First-principles data

* Si2H6/Mo(110), clean surface, undissociated, 0.89 molecules/nm²: RPBE (remark: partly dissociated, with a bond stretched by over 18%; at best metastable, as a reacted form is lower in r2SCAN+rVV10) shortest interfacial Si-Mo bond, adsorbate Si to substrate Mo 2.50 Å
* SiH2Cl on Si-terminated Mo3Si(110): rev-vdW-DF2 nearest-neighbour Si_ads–Mo_surf distance 2.51 Å, shortest bond between an Si atom of the adsorbate and an Si atom of the surface 2.73 Å, nearest-neighbour H_ads–Mo_surf distance 1.85 Å, d_max(Si-H) within the adsorbate 1.69 Å, adsorbate Si–Cl bond length 2.15 Å
* SiF2CH3 on the Mo/Si-terminated (110) surface of tetragonal MoSi2: rev-vdW-DF2 nearest-neighbour Si_ads–Mo_surf distance 2.57 Å, adsorbate C–H bond length 1.10 Å, adsorbate C–Si bond length 1.88 Å, adsorbate Si–F bond length 1.64 Å
* SiH3Cl adsorbed on Si-terminated Mo5Si3(110): rev-vdW-DF2 nearest-neighbour Si_ads–Mo_surf distance 2.52 Å, nearest-neighbour H_ads–Mo_surf distance 1.78 Å, d_max(Si-H) within the adsorbate 1.74 Å, adsorbate Si–Cl bond length 2.10 Å